{"compound": "wurtzite GaN", "system": "Ptᵢ center, charge +3, spin 1/2, about C1 symmetry, nucleus: Ga with 4 N at 1.82 to 2.08 Å and 1 Pt at 2.40 Å, 2.4 Å from the atom with the most spin", "method": "HSE", "remark": "this charge is never the stable one; the isotropic part lacks core polarization", "principal value of A(⁶⁹Ga) closest to zero [MHz]": -29.6, "⁶⁹Ga A-tensor eigenvalue of intermediate magnitude [MHz]": -32.8, "⁶⁹Ga principal hyperfine coupling constant (largest in magnitude) [MHz]": -34.2}